Calculated properties

dimerized Si(100) (2×1) with a single Br chemisorbed on every dimer atom, one impact of a neutral 25 eV He atom, incident along the surface normal, aim point 0.1 Å from the topmost Si, trajectory 0.77 Å from Br (2.1 Å above the top) and 0.10 Å from a top Si, T = 0 K, at peak force on the projectile by r2SCAN molecular dynamics (remark: the slab is thin for this impact; one trajectory, not a mean) → height of the topmost host atom minus that of the projectile -2.77 angstrom
the reaction (CH3)3CNH2* → CH3C(CH2)(CH3)NH2* + H* on Mo(110) precovered with 2.3 (EtCp) per nm², 1.75 nm² cell by rev-vdW-DF2 (remark: this method missed its lab check on clean surfaces' barriers; the clean surface's cell may differ in width) → coverage-induced shift of the transition-state energy from its clean-surface value, both relative to the gas phase 0.73 eV
amorphous phase of In-Ga-Zn-O with 4:2:3 cation stoichiometry, Zn atom (bonded to 3 O; to 5 O without the defect; 1.95 Å from the defect) at an O vacancy holding one H (charge -1; as H on metal; the missing O was bonded to 1 In, 1 Ga and 2 Zn; nearest metals Ga at 1.7 Å, Zn at 1.9 Å, Zn at 1.9 Å, In at 2.6 Å and Ga at 3.2 Å) by r2SCAN (remark: not checked against measurements; a learned potential made the glass; metals trap two of the electrons, and in HSE06 such forms are almost never as stable as charge +1; without the cell's charged background, about 0.2 eV higher per unit of positive charge; with the core hole its sign may differ) → initial-state Zn 1s core-level shift (CLS) from the mean Zn binding energy in the defect-free film 0.79 eV, Zn 1s binding energy shift in the initial-state approximation, relative to the same atom without the defect 0.51 eV
F on O's site in amorphous InGaZnO4, at an O site originally bonded to Ga at 1.84 Å, Ga at 1.88 Å, Zn at 2.03 Å, Fermi level at the conduction band minimum, against ½F2 and ½O2 by HISS (remark: a learned potential made the glass; not checked against measurements; one site in one model; includes a lasting rearrangement of the glass) → defect formation energy, q = +1 -0.33 eV
beta-Si3N4 (space group P63/m), Si on N's site next to Ti on Si's site, in its lowest form at each charge by HSE06 (remark: the spin is unsure; its two charges lie on unlike sites or axes; not checked against measurements) → (+2/+1) level relative to the valence band maximum 1.80 eV, linear pressure coefficient of ε(+2/+1) − E_VBM 92 meV/GPa, rate of change with pressure of E_C − E_T for the (+2/+1) level -79 meV/GPa
Sn on Ni's site in amorphous Ni50Zr50, mean over sites by PBEsol on r2SCAN geometries (remark: the same calculation in r2SCAN missed its lab check; a learned potential made the glass; some hops differ from the host atom's; only 2 sites gave a value; sites were chosen for an easy hop of the host's atom) → E_a(vacancy hop) − E_a(Ni self-hop), from barrier difference minus vacancy binding -0.54 eV
Ru(0001) with no preadsorbed species, band of the C-C stretch of CH bonded to two C (mixed with the bend of CH bonded to two C and Ru; C-C stretch of CH bonded to two C and Ru; one mode per cell) at the reacting site before the step C5H5* + H* → CpH (earlier: CpH dissociates at a bond to H), 1.0 nm² surface cell by rev-vdW-DF2 → average length of the stretching bonds 1.452 angstrom
clean m-HfO2(-111), surface Hf atom (bonded to 6 O, and to O of the adsorbate; 0.8 Å below the adsorbate-free surface's top heavy atom) beside intact adsorbed Si(OEt)4, at a coverage of 0.76/nm² by PBEsol ΔSCF on r2SCAN+rVV10 geometries (remark: its lab check passed, but had no case like this; less sure for a transition metal in a compound) → Hf 4f7/2 core-level shift with respect to the substrate line -0.13 eV
the gas-phase oxidative addition CuI + CH3CH2I → Cu(C2H5)I2 by PBE0-D3(BJ) on a saddle from the learned potential OrbMol-v2 (remark: not checked against measurements; DFT didn't confirm this saddle; backside and radical paths weren't searched) → saddle-point electronic energy on the singlet PES relative to the reactant asymptote -44.4 kJ mol⁻¹
a shorted capacitor of polar (Pca21) Hf0.5Zr0.5O2 (111) between Rh(111) electrodes, 6 cation planes thick, ordered alloy, fcc Rh strained to fit the film, abrupt single-domain model, polarization counted from cubic fluorite, with 1/2 H added for each outermost cation at its top interface, polarized away from the top interface by TASK on r2SCAN+rVV10 geometries (remark: not checked against measurements) → electron barrier shift ΔΦ_e at the upper interface (nonstoichiometric minus stoichiometric) 0.12 eV
surface reaction HCOOH(ads) → HCO(ads) + OH(ads) on CH2CHCH2-covered Ir(111) (2.9 CH2CHCH2 per nm²), supercell area of 1.03 nm² by r2SCAN+rVV10//rev-vdW-DF2 (remark: the same calculation in rev-vdW-DF2 missed its lab check on clean surfaces' barriers; any barrier to entering the layer is left out) → apparent activation barrier, referenced to the gas-phase reactant -0.65 eV
gaseous SiH(NMe2), name: (dimethylamido)hydridosilicon by binary-encounter-Bethe (BEB) theory on G0W0 levels//ωB97X-D3(BJ) (remark: not checked against measurements) → total cross section for ionization by electron impact at 70 eV 12.6 Å², total cross section for ionization by electron impact at 100 eV 11.9 Å², total cross section for ionization by electron impact at 200 eV 9.18 Å², total cross section for ionization by electron impact at 500 eV 5.25 Å², total cross section for ionization by electron impact at 1000 eV 3.15 Å²
amorphous phase of In-Ga-Zn-O with 2:3:1 cation stoichiometry, Ga atom (bonded to 6 O; 2.51 Å from the defect) at interstitial H (charge +1; as a hydroxyl; nearest metals Ga at 2.4 Å, Ga at 2.5 Å, In at 2.7 Å, Ga at 2.9 Å and Ga at 3.0 Å) by r2SCAN (remark: such values missed their lab check; a learned potential made the glass) → ⁷¹Ga quadrupole coupling C_Q (eQV_zz/h) -6.0 MHz, asymmetry η_Q of the quadrupole coupling tensor 0.57
amorphous phase of In-Ga-Zn-O with 3:2:1 cation stoichiometry, Ga atom (neighbours O at 1.82, 1.86 and 2.00 Å; nearest metal Zn at 2.55 Å; 1.9 Å from the defect) with the most spin in its sphere at an O vacancy holding one H (charge 0; as H on metal; the missing O was bonded to 1 In, 1 Ga and 2 Zn; nearest metals Zn at 1.9 Å, Ga at 1.9 Å, Zn at 2.4 Å, In at 2.4 Å and Ga at 2.6 Å) by r2SCAN (remark: not checked against measurements; a learned potential made the glass; this method's Ga and In couplings were 30 to 70% too small in two measured radicals; the isotropic part lacks core polarization; this form is never the stable one in HSE06) → ⁶⁹Ga isotropic hyperfine coupling constant 1847 MHz, principal hyperfine parameter A_ii(⁶⁹Ga), smallest by absolute value 1768 MHz, ⁶⁹Ga HFC tensor principal value of intermediate magnitude 1772 MHz, ⁶⁹Ga HFC tensor principal value of greatest magnitude 2001 MHz
amorphous phase of In-Ga-Zn-O with 2:1:3 cation stoichiometry, In atom (bonded to 6 O at 2.12 to 2.29 Å), quenched structure 4, no defects by r2SCAN (remark: such values missed their lab check, which had only other elements; a learned potential made the glass) → C_Q (e²qQ/h) of ¹¹⁵In -143 MHz, asymmetry η_Q of the quadrupole coupling tensor 0.77
H2O2-mediated oxidation of the Si-Si bond of SiH3-SiH3 (cluster model for Si) in water, concerted (one-step) oxidation with 1 M etchant and no further explicit water molecules by ωB97M-V/C-PCM//B3LYP-D4 (remark: this method missed its lab check) → Gibbs energy change ΔG for forming the prereaction complex from the separated reactants at 25 °C 27.5 kJ mol⁻¹, activation Gibbs energy ΔG‡ with respect to separated reactants, 2 Si–O bonds forming as Si–Si and O–O bonds break, 25 °C 170.6 kJ mol⁻¹, ΔG of the product complex vs. separated reactants (25 °C) -491.2 kJ mol⁻¹